{"compound": "CuAlTeSe", "space_group": "Cc", "method": "DFT (r2SCAN)", "shear modulus [GPa]": 29, "Young's modulus [GPa]": 76}
{"compound": "CaAgGa", "space_group": "P-6m2", "method": "DFT (r2SCAN)", "density [g/cm³]": 5.42, "energy above competing phases [meV/atom]": 46, "cohesive energy [eV/atom]": 3.02, "states at Fermi level [per eV per atom]": 0.46}
{"compound": "KMgBi", "space_group": "P4/nmm", "method": "DFT (r2SCAN)", "bulk modulus [GPa]": 22}
{"compound": "Pb15CoTe24", "space_group": "P1", "method": "hybrid DFT (HSE06)", "computed band gap [eV]": 1.02}
{"compound": "SrZrSe3 (001)", "space_group": "Pnma", "method": "r²SCAN+rVV10", "surface energy [J/m²]": 0.59}
{"compound": "ordered Cd0.5Zn0.5Te0.25Se0.75", "space_group": "C2", "system": "Bi substitutional on Te (Bi_Te)", "method": "the study of a defect (r²SCAN+rVV10, against HSE06's band edges)", "defect's formation energy in mid-gap, under the growth that favours it [eV]": 1.39, "defect's formation energy in mid-gap on its cheapest site, under the growth that favours it [eV]": 1.39}
{"compound": "BiTh2N2 (101)", "space_group": "I4/mmm", "method": "DFT (r2SCAN)", "surface energy [J/m²]": 0.93}
{"compound": "Hf4N5", "space_group": "C2/m", "method": "DFT (r2SCAN)", "shear modulus [GPa]": 139, "Young's modulus [GPa]": 348}
{"compound": "BaV4O9", "space_group": "P2/c", "method": "r²SCAN+U", "largest atomic moment [μB]": 0.78, "magnetisation [T]": 0.00, "lead of parallel spins over the best other order [meV per magnetic atom]": -3}
{"compound": "Al2Te2Se", "space_group": "Cc", "method": "DFT (r2SCAN)", "magnetic moment [μB per atom]": 0.00}
{"compound": "AgBi3Te5", "space_group": "P3m1", "method": "r²SCAN+rVV10", "bulk modulus [GPa]": 35}
{"compound": "ZnAl2O4 spinel", "space_group": "Fd-3m", "method": "G0W0 with the Bethe-Salpeter equation (from r²SCAN)", "computed optical gap by G0W0 and the Bethe-Salpeter equation [eV]": 6.77, "energy of the lowest direct exciton by G0W0 and the Bethe-Salpeter equation [eV]": 6.78, "computed binding energy of the exciton that the optical gap counts [eV]": 0.44}
{"compound": "ZnSb2O6", "space_group": "P42/mnm", "method": "DFT (r2SCAN)", "density [g/cm³]": 6.60, "energy above competing phases [meV/atom]": -117, "cohesive energy [eV/atom]": 4.23, "experimental value": "density = 6.73 g/cm³ (ordoñezite, calculated from X-ray cell)"}
{"compound": "Ca3Zn3Ga2 (001)", "space_group": "Cmcm", "method": "DFT (r2SCAN)", "surface energy [J/m²]": 0.76}
{"compound": "AcTaO4", "space_group": "Cmc21", "method": "hybrid DFT (HSE06)", "computed least direct gap [eV]": 4.84, "computed band gap with spin-orbit coupling [eV]": 4.68}
{"compound": "In2SbP", "space_group": "I-42d", "method": "hybrid DFT (HSE06)", "computed band gap [eV]": 0.68}